First-principles data

Task: estimate the r2SCAN+rVV10 result for BaAgAs (I41md).
Answer: n(Ba 5p) per atom summed over filled states 6.0, DOS-weighted average of E − E_VBM over occupied Ba 5p states -13.45 eV, n(Ag 4d) per atom summed over filled states 9.8, DOS-weighted average of E − E_VBM over occupied Ag 4d states -4.82 eV, n(As 4s) per atom summed over filled states 1.8 and DOS-weighted average of E − E_VBM over occupied As 4s states -10.25 eV

Q: What does HSE give for Cs5CuO2Se (P4/mmm)?
A: The calculated E_gap is 2.08 eV.

Task: estimate the r2SCAN+rVV10 result for InAl4Te7 (Pmn21).
Answer: dNN(Al–Te) 2.60 angstrom and dNN(In–Te) 2.93 angstrom

Q: What does r²SCAN give for YAuGa3 (I-4m2)?
A: The n(Y 4d) per atom summed over filled states is 2.1, the centroid of the occupied Y 4d PDOS (EF = 0) is -2.55 eV, the n(Au 5d) per atom summed over filled states is 9.5, the centroid of the occupied Au 5d PDOS (EF = 0) is -5.55 eV, the n(Ga 4s) per atom summed over filled states is 1.0 and the centroid of the occupied Ga 4s PDOS (EF = 0) is -7.54 eV.

Q: What does r2SCAN+rVV10 give for Tl3ScPu2Te6 (C2/m)?
A: The n(Pu 5f) per atom summed over filled states is 5.4, the DOS-weighted average of E − E_VBM over occupied Pu 5f states is -0.89 eV, the n(Te 5s) per atom summed over filled states is 1.7, the DOS-weighted average of E − E_VBM over occupied Te 5s states is -10.77 eV, the n(Te 5p) per atom summed over filled states is 4.4 and the DOS-weighted average of E − E_VBM over occupied Te 5p states is -2.27 eV.

Task: estimate the r2SCAN+U result for Na2AgMnCl5 (Cmc21).
Answer: separation of the two highest valence bands in the VBM spin channel 0.00 eV

Q: What does r²SCAN give for AgMn2InS4 (I-42m)?
A: The electric field gradient (EFG) Vzz at silver nuclei is 0.29 ×10²¹ V/m², the asymmetry parameter of the electric field gradient at Ag is 0.00, the electric field gradient (EFG) Vzz at manganese nuclei is 1.22 ×10²¹ V/m², the asymmetry parameter of the electric field gradient at Mn is 0.00, the magnitude of the Mn quadrupole coupling constant is 9.72 MHz and the highest zero-field quadrupole resonance frequency of the Mn nuclei is 2.92 MHz.

Q: What does r2SCAN+rVV10 give for C14H18N4 (Pc)?
A: The density is 1.32 g/cm³.